Compound  System  Method  Remark  Thermochemical threshold at 0 K [eV]
gas-phase ion-pair formation e⁻ + AlF3(py) → AlF3⁻ + pyridine⁺ + e⁻  py: pyridine  r2SCAN-D4//ωB97X-D3(BJ)  not checked against measurements  9.64
gas-phase ion-pair formation e⁻ + SiH3(OtBu) → SiH3⁻ + OtBu⁺ (rearranged) + e⁻  -  CCSD(T)//ωB97X-D3(BJ)  not checked against measurements  9.34
the gas-phase dissociative electron attachment e⁻ + AlF(NH2)2 → Al(NH2)2 + F⁻  -  r2SCAN-D4//ωB97X-D3(BJ)  not checked against measurements  3.45
the gas-phase dissociative ionization e⁻ + AgCl(C2H4) → AgCl + C2H4⁺ + 2 e⁻  -  PBE0-D3(BJ)//ωB97X-D3(BJ)  not checked against measurements  11.38
the gas-phase dissociative electron attachment e⁻ + Co(MeCp)2 → Co(MeCp) + MeCp⁻  -  ωB97M-V//ωB97X-D3(BJ)  not checked against measurements  2.00
gas-phase dissociative ionization e⁻ + TiCp(NMe2) → TiCp⁺ + NMe2 + 2 e⁻  -  PBE0-D3(BJ)//ωB97X-D3(BJ)  not checked against measurements  9.07
gas-phase dissociative ionization e⁻ + AlBr3(py) → AlBr2(py) + Br⁺ + 2 e⁻  py: pyridine  PBE0-D3(BJ)//ωB97X-D3(BJ)  not checked against measurements  16.21
e + SiH2Cl → H + SiHCl+ + 2e (dissociative ionization, gas phase)  -  CCSD(T)//ωB97X-D3(BJ)  not checked against measurements  11.66
reaction RuH(PF3)2(g) + e⁻ → RuH(PF3)⁺(g) + PF3(g) + 2e⁻  -  ωB97M-V//ωB97X-D3(BJ)  not checked against measurements  9.25
appearance of Cl⁺ from gaseous GeF3Cl under electron impact (co-products: GeF3 + 2 e⁻)  -  CCSD(T)//ωB97X-D3(BJ)  not checked against measurements  16.98
gas-phase negative ion formation via e⁻ + PH(NH2) → P(NH2) + H⁻  -  CCSD(T)//ωB97X-D3(BJ)  not checked against measurements; a structure keeps a stray imaginary mode; a ground state's spin is unsure  2.49
formation of the HfCl2(OCH2CF3)⁺/Cl⁻ ion pair (cation rearranged) in electron collisions with free HfCl3(OCH2CF3) molecules  -  PBE0-D3(BJ)//ωB97X-D3(BJ)  not checked against measurements  8.42
the gas-phase ion-pair formation e⁻ + BMeF → BMe⁺ + F⁻ + e⁻  -  B2GP-PLYP-D3(BJ)//ωB97X-D3(BJ)  not checked against measurements  11.30
polar dissociation of an isolated YBr2(NH2) molecule to YBr(NH2)⁺ and Br⁻ by electron impact  -  CCSD(T)//ωB97X-D3(BJ)  not checked against measurements  7.55
the gas-phase ion-pair formation e⁻ + Te(iPr)Cl → Te(iPr)⁺ + Cl⁻ + e⁻  -  r2SCAN-D4//ωB97X-D3(BJ)  not checked against measurements  7.15
polar dissociation of an isolated RhS2 molecule to RhS⁺ and S⁻ by electron impact  -  B2GP-PLYP-D3(BJ)//ωB97X-D3(BJ)  not checked against measurements; a ground state's spin is unsure; a species has a lower, rearranged form  9.94
the gas-phase dissociative electron attachment e⁻ + MoO2Me → Mo(O)Me + O⁻  -  B2GP-PLYP-D3(BJ)//ωB97X-D3(BJ)  not checked against measurements  5.41
gas-phase dissociative electron attachment e⁻ + BCl(NEt2) → B(NEt2) + Cl⁻  -  B2GP-PLYP-D3(BJ)//ωB97X-D3(BJ)  not checked against measurements  0.28
the gas-phase dissociative electron attachment e⁻ + GaH2(OSiMe3) → GaH(OSiMe3) + H⁻  -  B2GP-PLYP-D3(BJ)//ωB97X-D3(BJ)  not checked against measurements  2.75
gas-phase negative ion formation via e⁻ + GaClI → GaCl + I⁻  -  CCSD(T)//ωB97X-D3(BJ)  not checked against measurements  -2.14
gas-phase ion-pair formation e⁻ + AlH2(OSiMe3) → AlH2⁺ + OSiMe3⁻ + e⁻  -  B2GP-PLYP-D3(BJ)//ωB97X-D3(BJ)  not checked against measurements  9.96
appearance of Cl⁺ from gaseous WCl3Br2 under electron impact (co-products: WCl2Br2 + 2 e⁻)  -  ωB97M-V//ωB97X-D3(BJ)  not checked against measurements  15.58
gas-phase dissociative ionization e⁻ + Mn(EtCp)2 → Mn(EtCp) + EtCp⁺ + 2 e⁻  -  r2SCAN-D4//ωB97X-D3(BJ)  not checked against measurements; a ground state's spin is unsure  10.73
the gas-phase ion-pair formation e⁻ + Ir(Me-amd)(C2H4)2 → Ir(C2H4)2⁺ + Me-amd⁻ + e⁻  Me-amd: N,N'-dimethylacetamidinato  r2SCAN-D4//ωB97X-D3(BJ)  not checked against measurements; a ground state's spin is unsure  9.27